Within HSE06 hybrid DFT, Br₃I₃Mg₂Mn (P1) (remark: doubtful: it includes the strain energy of another functional's geometry) is found to have an energy of mixing from Mg2MnI6 and Mg2MnBr6 in the P-31m structure of 7.279 meV/atom.